First-principles data

A nanosheet of As$_2$S$_3$Sc$_2$SeTe$_2$ (at the lattice parameters of Sc$_2$Sb$_2$SeS$_3$Te$_2$) was studied in GGA-PBEsol, where its calculated lowest direct bandgap equals 1.289 eV.
NaBi in P4/mmm (at 1.5 GPa) was studied in GGA-PBE, where its lowest zone-centre optic mode frequency (negative when imaginary) equals 116.1 cm-1.